1. TaNiP [Pnma, no. 62], r2SCAN structure, axes b < a < c: HSE06 + Boltzmann transport with a constant mean free path (remark: not checked against measurements) transverse Lorentz-force magnetoresistance Δρ/ρ (mean over three axes, B × MFP = 100 T nm) 7.8 %, transverse Lorentz-force magnetoresistance Δρ/ρ (mean over three axes, B × MFP = 1000 T nm) 210 %, orbital Δρ_∥/ρ_0 averaged over three axes at Bℓ = 100 T·nm 4.2 %, orbital Δρ_∥/ρ_0 averaged over three axes at Bℓ = 1000 T·nm 45 %
2. β-Si3N4(0001) with 6.0 × 10¹⁴ cm⁻² OH and 6.0 × 10¹⁴ cm⁻² NH, reaction N-H* + HfI4 → N-HfI3* + HI, 1.50 nm² cell, gas at 10 Pa: transition-state theory on HSE06-D3(BJ)//r2SCAN+rVV10 (remark: r2SCAN+rVV10 missed its lab check on sticking probabilities; includes a surface proton's move; other bonds change too; the saddle may be that of another motion; the slab has a lower form; with estimated vibrations) lg(r_net / s⁻¹) per site, competing pathways excluded, T = 150 °C -15.1, lg(r_net / s⁻¹) per site, competing pathways excluded, T = 250 °C -9.7, lg(r_net / s⁻¹) per site, competing pathways excluded, T = 350 °C -6.0, lg(r_net / s⁻¹) per site, competing pathways excluded, T = 450 °C -4.6
3. amorphous InGaZnO4 cooled from the melt at 3 K/ps, In atom (bonded to 5 O; 2.33 Å from the defect) at an O vacancy holding two H (charge +2; as one H on metal and a hydroxyl; the missing O was bonded to 3 Ga; nearest metals Ga at 1.6 Å, Ga at 2.1 Å, Ga at 2.7 Å, Ga at 2.9 Å and In at 3.4 Å): LAK on r2SCAN geometries (remark: such values missed their lab check, which had only other elements; a learned potential made the glass; includes a lasting rearrangement of the glass) ¹¹⁵In C_Q 257 MHz
4. amorphous HfO2 surface with an OH density of 6.7 nm⁻², reaction tBuCOOH → O2CtBu* + H* (by O-H scission; tBuCOOH = pivalic acid), 1.19 nm² cell, gas at 10 Pa: transition-state theory on optB88-vdW//r2SCAN+rVV10 (remark: r2SCAN+rVV10 missed its lab check on sticking probabilities; a lower path may exist; an unconfirmed saddle; one patch of a glass that a learned potential made; other bonds change too; the product can fall back, so it assumes a further step that takes 1 s; with estimated vibrations) lg(r_net / s⁻¹) per site, competing pathways excluded, T = 150 °C 0.9, lg(r_net / s⁻¹) per site, competing pathways excluded, T = 250 °C 0.6, lg(r_net / s⁻¹) per site, competing pathways excluded, T = 350 °C -1.1, lg(r_net / s⁻¹) per site, competing pathways excluded, T = 450 °C -2.9
5. bare (-111) surface of monoclinic ZrO2, N atom (bonded to 2 C and Hf; one of 2 alike) of intact adsorbed Hf(NMe2)4, coverage 0.75 per nm²: r2SCAN ΔSCF on r2SCAN+rVV10 geometries (remark: its lab check passed, but had no case like this) N 1s XPS binding energy referred to the vacuum level of the surface before adsorption and calibrated to a single measured peak 402.24 eV
6. amorphous 1:3:2 indium-gallium-zinc oxide, O atom (bonded to 3 In and 1 Zn; 3.17 Å from the defect) at an O vacancy holding one H (charge +1; as H on metal; the missing O was bonded to 1 In and 2 Ga; nearest metals Ga at 1.9 Å, Ga at 1.9 Å, In at 2.7 Å, Zn at 3.4 Å and In at 3.5 Å): HSE06 on r2SCAN geometries (remark: such values missed their lab check; a learned potential made the glass) C_Q(¹⁷O) -3.07 MHz
7. gaseous LaCl2Br, name: bromodichlorolanthanum: ωB97M-V//ωB97X-D3(BJ) Br 4p weight in the hole orbital created by vertical ionization 89 %, Cl 3p weight in the hole orbital created by vertical ionization 7 %, RMS radius of the vertically ionized orbital 1.7 Å
8. O_i at the Σ3 (111)[1-10] STGB in CsCl-type RuAl, 1.62 solute atoms per nm²: RPBE (remark: not checked against measurements) lowest segregation energy relative to the same kind of site in bulk RuAl (negative if bound) -0.84 eV
9. the reaction SiBr2I* → SiBr2* + I* on Si-terminated TaSi2(10-12): harmonic transition-state theory on RPBE//rev-vdW-DF2 log10 of the forward rate constant in s⁻¹ at 200 °C 11.4, log10 of the forward rate constant in s⁻¹ at 300 °C 11.6, log10 of the forward rate constant in s⁻¹ at 400 °C 11.8
10. the gas-phase reaction AlEt3(NHMe2) → AlEt3 + HNMe2: ωB97M(2)//PBE0-D3(BJ) (remark: this method missed its lab check) bond dissociation energy at 298 K (as an enthalpy) 117.8 kJ/mol
11. methylated a-SiO2 slab modeling SiOCH, bearing 2.8 Si-CH3 groups and 1.4 OH groups per nm², Si2Cl6 adsorbed, 1.45 nm² cell, gas at 10 Pa: transition-state theory on rev-vdW-DF2//r2SCAN+rVV10 (remark: not checked against measurements; one patch of a glass that a learned potential made; the slab may have a lower form) base-10 logarithm of the equilibrium fractional coverage of the intact adsorbate at 250 °C, without reactions -9.0
12. Si(100)-(2×1) slab fully Cl-capped at the dimers, one Cl per dimer atom, etch step (*Si)2(*SiCl)GeCl + HCl(g) → (*Si)(*SiCl)GeCl2 + *SiH (HCl breaking the Ge-Si back bond; Ge in place of the reacting Si atom), 1.18 nm² cell: r2SCAN+rVV10 zero-point correction to the activation barrier from the adsorbed state -0.06 eV, zero-point contribution to the energy of the transition state above the separated reactants -0.04 eV, change in zero-point energy on adsorption, before reaction 0.03 eV, ZPE(product) − ZPE(separated reactants) 0.06 eV